Simulation summary

Calculations on an aluminum orthoniobate(010) slab (space group Pnc2) (slab thickness = 11.5 Å) with r2SCAN yield an electron affinity χ of 4.2 eV.
Calculations on Sc3AlIn2N6 (space group Cm) with PBEsol yield a formation energy per atom of -1.1 eV atom⁻¹.
Calculations on the point defect Hf_Zr^0 in Hf2Zr2C3N (space group R-3m) (32-atom simulation cell) with PBEsol yield a density of states within about 0.4 eV of the Fermi energy of 0.167 states/eV per atom.
In the lab, SnS2 (P-3m1) shows an electron affinity of 4.16 eV (single crystal, 300 K, slight surface contamination, possible band bending, XPS and IPES). Calculations on a two-dimensional crystal of 2H-stannic sulfide (1 layer thick) with PBE+D3(BJ) yield an electron affinity χ of 5.2 eV.